Computed values

1. TiNi<sub>2</sub>Al intermetallic (P6<sub>3</sub>/mmc), neutral nickel-on-titanium antisite (Ni<sub>Ti</sub>), supercell size: 32 atoms: HSE density of states within about 0.4 eV of the Fermi level 0.468 states/eV per atom
2. CdAt<sub>2</sub> (R-3m), freestanding sheet, 2-layer: DFT-LDA electron affinity 4.2 eV
3. Mg<sub>14</sub>NiSn intermetallic (P-6m2): r²SCAN lattice constant a 6.255 Å, lattice constant c 9.991 Å
4. HfIrRhSn intermetallic (I-4m2), neutral missing iridium atom (v<sub>Ir</sub>), supercell size: 32 atoms, reference: pure elements: HSE (remark: doubtful: it includes the strain energy of another functional's geometry) formation energy 2.1 eV
5. yttrium gallium nitride (Y<sub>4</sub>Ga<sub>2</sub>N) (I4/mmm): GGA-PBEsol (remark: without LO-TO splitting) highest zone-center phonon frequency 473 cm-1
6. Pd4Ni2Ge2Si (Amm2), Ir substituting for Pd (site 1 of 3), 1 in 16: r2SCAN+rVV10+SOC (remark: doubtful: it includes the strain energy of another functional's geometry) substitution energy 0.7 eV
7. Cu<sub>3</sub>Al<sub>4</sub> intermetallic (R-3m), (11-20) surface plane, slab thickness = 4.2 Å: GGA-PBEsol work function 4.5 eV
8. sinoite (Si<sub>2</sub>N<sub>2</sub>O): HISS theoretical widest gap near the Fermi level 7.456 eV, theoretical gap between filled and empty levels 7.456 eV
9. Ta<sub>8</sub>W intermetallic (I4/mmm), neutral missing tantalum atom (v<sub>Ta</sub>) (8-fold site), 27-site supercell, μ_W at the W-rich limit: optB88-vdW (remark: doubtful: it includes the strain energy of another functional's geometry) formation energy 2.9 eV
10. lithium lanthanum iron oxide (LiLa<sub>2</sub>FeO<sub>6</sub>) (R-3), zinc on the iron site (Zn<sub>Fe</sub>), substituted fraction x = 1/4: PBEsol+DMFT (remark: not the ground state) largest lasting moment of a d shell in the paramagnet 2.819 μB, largest instantaneous moment of a d shell 3.093 μB
11. nickel zinc carbide (Ni<sub>3</sub>ZnC) (Pm-3m): TM density of states within about 0.4 eV of the Fermi level 0.705 states/eV per atom
12. strontium copper nickel phosphide (SrCuNiP<sub>2</sub>) (I-4m2): r²SCAN density of states within about 0.4 eV of the Fermi level 0.316 states/eV per atom
13. Ca2Cu7Al3 (P2/m): DFT-LDA density of states within about 0.4 eV of the Fermi level 0.435 states/eV per atom
14. Rb<sub>2</sub>OsF<sub>2</sub>Br<sub>4</sub> (C2/m), sulfur on the fluorine site (S<sub>F</sub>), substituted fraction x = 1/8: HSE lattice constant a 12.10 Å, lattice constant b 7.674 Å, lattice constant c 7.550 Å, mean distance from the doped site to its nearest neighbour 2.088 Å, change in volume per atom 0.471 %
15. radium strontium fluoride (RaSr<sub>2</sub>F<sub>6</sub>) (I4/mmm), (100) surface plane, slab thickness = 6.3 Å: HSE theoretical smallest direct gap 6.763 eV
16. hafnium platinum sulfide (HfPt<sub>2</sub>S<sub>6</sub>) (R-3), freestanding sheet, number of layers: 1: r2SCAN+D3(BJ) cleavage energy 0.4 J/m2